{"formula": "Y5TeSe5", "sg": "C2/m", "xc": "HSE06 hybrid DFT", "calculated band gap [eV]": 0.00}
{"formula": "MAX-phase Zr2InN", "case": "P on the N site, 12.5% P doping", "xc": "GGA-PBEsol", "density of states within about 0.4 eV of the Fermi level [states/eV per atom]": 0.410}
{"formula": "BaNi4Ga6", "sg": "P-6m2", "case": "neutral Ni vacancy (8-fold site), 33-atom cell, from the pure elements", "xc": "r2SCAN+rVV10", "formation energy [eV]": 1.09}
{"formula": "(110)-oriented intermetallic Hf5MnRh4 surface", "sg": "P4/mmm", "case": "thickness t = 9.0 Å", "xc": "r2SCAN meta-GGA", "spin polarisation near the Fermi level [%]": 1.34, "largest spin moment on one atom [μB]": 3.599}